Calculated properties

Calculations on a two-dimensional structure of GeSSe (under an in-plane biaxial strain of +1%) with HSE06+D3(BJ) (remark: doubtful) yield an ionization potential of 6.54 eV.
Calculations on a two-dimensional structure of CdPSe3 (under an in-plane biaxial strain of +4%) with LDA yield an ionization potential of 5.94 eV.
Calculations on a sheet of AuHO2 (+0.75% uniaxial strain along a shortest lattice vector) with LDA (remark: doubtful) yield an ionization potential of 6.19 eV.
With r²SCAN+rVV10, we obtain for a two-dimensional structure of ZnCl2 (with the lattice vectors of NiCl2) an ionization potential of 7.97 eV.
Calculations on a two-dimensional structure of ordered W0.5Mo0.5S2 (under an in-plane biaxial strain of -0.5%) with PBEsol yield an ionization potential of 5.88 eV.
With PBE, we obtain for a two-dimensional structure of Re2HfMoS4Se4 (remark: doubtful) an ionization potential of 5.08 eV.
With r²SCAN, we obtain for a two-dimensional structure of ordered MoSe1.5Te0.5 (remark: doubtful) an ionization potential of 5.13 eV.
Calculations on a two-dimensional structure of CdSe with LDA yield an ionization potential of 5.19 eV.